Within PET-MAD-S 1.6 (machine-learned potential), Ge3CSi12 in R3, No. 146 is found to have an energy relative to the composition-weighted average of GeSi3 and CSi3 in their R-3 forms of 48.93 meV/atom.